DFT (LDA) gives 1T-vanadium(IV) telluride a net magnetic moment μ of 0.15 Bohr magnetons per atom.

Measurements on AgGaS2 (I-42d) find a band gap of 2.62 eV (298 K). PBE0 gives chalcopyrite AgGaS2 [I-42d] a computed band gap of 2.74 eV.

PET-OMat-S (machine-learned potential) gives Au1 Cu2 S2 [I4/mmm] an E<sub>form</sub> of -0.06 eV/atom.

SOGGA gives Ag1 Au1 In4 [P-6m2] (superlattice, 1/1 stacking) (remark: doubtful: it includes the strain energy of another functional's geometry) an E<sub>form</sub> of -0.03 eV/atom.